Calculated properties

TaC in Fm-3m, W dissolved, Δμ_i ≤ 0 and vacancy E_f ≥ 0 as the only bounds on the rich limits, no limits from other compounds / r²SCAN (remark: this method missed its lab check) / Q (V_Ta mechanism, equilibrium, Ta-rich, from the most stable site): 7.45 eV / activation energy for Ta-vacancy-mediated diffusion at equilibrium under C-rich conditions, referenced to the most stable site: 6.82 eV
Ta2C in P-3m1, W dissolved, Δμ_i ≤ 0 and vacancy E_f ≥ 0 as the only bounds on the rich limits, no limits from other compounds / r²SCAN (remark: this method missed its lab check) / Q (V_Ta mechanism, equilibrium, Ta-rich, from the most stable site): 9.13 eV / activation energy for Ta-vacancy-mediated diffusion at equilibrium under C-rich conditions, referenced to the most stable site: 8.03 eV
TaN in P-6m2, Ti dissolved, Δμ_i ≤ 0 and vacancy E_f ≥ 0 as the only bounds on the rich limits, no limits from other compounds / r²SCAN (remark: this method missed its lab check; this route is in doubt) / Q (V_Ta mechanism, equilibrium, Ta-rich, from the most stable site): 7.19 eV / activation energy for Ta-vacancy-mediated diffusion at equilibrium under N-rich conditions, referenced to the most stable site: 4.54 eV
Ta2N in P-31m, Mn dissolved, Δμ_i ≤ 0 and vacancy E_f ≥ 0 as the only bounds on the rich limits, no limits from other compounds / r²SCAN (remark: this method missed its lab check) / Q (V_Ta mechanism, equilibrium, Ta-rich, from the most stable site): 5.86 eV / activation energy for Ta-vacancy-mediated diffusion at equilibrium under N-rich conditions, referenced to the most stable site: 4.32 eV
TaSi2 in P6222, Mn dissolved, Δμ_i ≤ 0 and vacancy E_f ≥ 0 as the only bounds on the rich limits, no limits from other compounds / r²SCAN (remark: this method missed its lab check; this route is in doubt) / Q (V_Ta mechanism, equilibrium, Ta-rich, from the most stable site): 10.44 eV / activation energy for Ta-vacancy-mediated diffusion at equilibrium under Si-rich conditions, referenced to the most stable site: 7.65 eV